DFT results

| compound | space group | system | method | remark | result |
|---|---|---|---|---|---|
| the aqueous cleavage of the Ge-Si bond of GeH(OH)2-SiH3 (a cluster model of SiGe) by water (helped by NH3) | - | 3 further explicit waters, etchant at 1 mol/L, associative path | PBE0-D3(BJ)/SMD//B3LYP-D4 | this method missed its lab check; the change with temperature is unreliable; ωB97M-V's barriers for Ge and SiGe are far above those from measured etch rates | decadic logarithm of the Eyring–Polanyi rate per bond in s⁻¹ at 80 °C with etchant at 1 mol dm⁻³ -5.6 |
| the reactant complex of the gas-phase ligand exchange HfHI3 + BH3 → HfH2I2 + BH2I | - | singlet | ωB97X-D3(BJ) | - | entropy change from the isolated reactants at 298 K and 1 bar -153.5 J/(mol K); internuclear distance R(Hf–B) of the additional bond between the two reactant fragments 2.27 angstrom; order of the additional hafnium-boron bond between the two reacting species from Mayer analysis 0.63; internuclear distance R(Hf–H) of the additional bond between the two reactant fragments 2.09 angstrom; order of the additional hafnium-hydrogen bond between the two reacting species from Mayer analysis 0.31; internuclear distance R(H–B) of the additional bond between the two reactant fragments 1.26 angstrom |
| reactant complex of the gas-phase abstraction Ni(dmap)2 + CH3 → Ni(CH3N(CH3)CHCH(CH3)O)(dmap) + CH4 | - | doublet; dmap: 1-dimethylamino-2-propoxide | ωB97M-V//ωB97X-D3(BJ) | not checked against measurements | H(298 K) − ΣH(free reactants, 298 K) -11.2 kJ mol⁻¹ |
| a-In-Ga-O (cation ratio In:Ga = 1:2) | - | O atom (bonded to 1 In and 2 Ga; 2.90 Å from the defect) at an O vacancy holding one H (charge -1; as H on metal; the missing O was bonded to 1 In and 2 Ga; nearest metals Ga at 1.8 Å, In at 2.1 Å, Ga at 2.4 Å, In at 3.0 Å and Ga at 3.6 Å) | r2SCAN | not checked against measurements; a learned potential made the glass; it may ionize in a larger cell; metals trap two of the electrons, and in HSE06 such forms are almost never as stable as charge +1; without the cell's charged background, about 0.2 eV higher per unit of positive charge; with the core hole its sign may differ | initial-state oxygen 1s core-electron binding energy minus its mean value in the film without defects -0.19 eV; initial-state O 1s core-level binding energy shift relative to the same atom in the defect-free structure -0.21 eV |
| a-In-Ga-O (cation ratio In:Ga = 1:5) | - | Ga atom (bonded to 4 O at 1.81 to 1.89 Å), defect-free, melt-quenched sample 8 | HSE06 on r²SCAN geometries | such values missed their lab check; a learned potential made the glass | C_Q (e²qQ/h) of ⁷¹Ga 14.0 MHz |
| ordered Hf₀.₅Zr₀.₅O₂ | Pc | pair made of interstitial O and Ta incorporated on the Hf sublattice, ordered alloy, ground-state structure in each charge state | r2SCAN | not checked against measurements | relaxation volume of the defect with charge -1, electron chemical potential at the VBM 2.2 Å3; Ω_rel for q = -1 with EF at the conduction-band minimum 0.1 Å3; dΔE_f/dε for (001) in-plane biaxial strain (positive in tension), q = -1, εF = 0 at the VBM 103 meV/%; formation energy strain slope, uniaxial tension ∥ [100], q = -1, EF − E_VBM = 0 51 meV/% |
| monoclinic HfO₂ | - | pair made of Si incorporated on the Hf sublattice and Nb incorporated on the Hf sublattice, spin state with total moment 0 μB for defect charge +1 and 1 μB for defect charge 0 | r2SCAN | the host also self-traps holes; such values missed their lab check | emission linewidth at 0 K for hole capture by the 0 charge state 0.53 eV |
| β-Si3N4(0001) with 6.0 NH2 and 6.0 NH per nm² | - | band of the torsion of NH2 bonded to Hf (mixed with the wag of NH2 bonded to Hf; one mode per cell) at the reacting site before the step N-HfCl(NH2)2* + NH3 → N-Hf(NH2)3* + HCl (earlier: HfCl4 binds at N-H and loses Cl as HCl, then NH3 replaces the grafted group's Cl with NH2, releasing HCl (twice)), 1.5 nm² cell | rev-vdW-DF2 | such values missed their lab check in r2SCAN+rVV10; less sure, as it couples to atoms that were held | band position (harmonic approximation) 470 1/cm |
| bare AlN(10-10) | - | etch step *Al + *NH2 + HCl(g) → *Al-Cl + NH3(g) (HCl turning NH2 into NH3; once the site has reacted with 2 HCl), 0.93 nm² cell | r²SCAN+rVV10 | - | r(Al–Cl) (newly formed bond, product) 2.23 angstrom |
| Si(100)-(2×1), with one NH2 and one H on each dimer, and every NH2 on the same side of the row | - | C atom (in C4F6; bonded to 2 F and C, and to N of the surface; one of 2 alike) of reacted hexafluorobutadiene (turned into C4H4F6N2 (with H4N2 from the slab, on Si)), coverage 0.85 per nm² | r²SCAN+rVV10 | other products may be lower | d_min(C–F) 1.37 angstrom; maximum C–F bond length 1.39 angstrom; r(C-C) 1.54 angstrom; distance from adsorbate C to the bonded surface N atom 1.40 angstrom; perpendicular height above the outermost heavy atom of the adsorbate-free substrate 1.0 angstrom |
| amorphous In-Ga-Zn oxide (In:Ga:Zn = 5:1:6) | - | H atom (of a hydroxyl; nearest O at 0.973 and 2.23 Å; its O has In at 2.17 Å (which has 5 O), Zn at 2.25 Å (5 O), In at 2.37 Å (5 O)) at an O vacancy holding two H (charge +2; as one H on metal and a hydroxyl; the missing O was bonded to 1 In and 2 Zn; nearest metals Zn at 1.9 Å, Zn at 2.0 Å, In at 2.2 Å, Zn at 2.7 Å and Zn at 3.1 Å) | HSE06 on r²SCAN geometries | such values missed their lab check, which had only other elements; a learned potential made the glass | ²H C_Q 0.279 MHz; quadrupolar asymmetry parameter ηQ 0.06 |
| bond-breaking step that turns adsorbed SiFN(CH₃)₂ into adsorbed SiN(CH₃)₂ plus fluorine adatom on Si/Ti-terminated Ti₅Si₃(0001) | - | - | optB88-vdW//rev-vdW-DF2 | not checked against measurements; the program warned about an electronic state | ΔE_rxn (species adsorbed separately) -0.68 eV |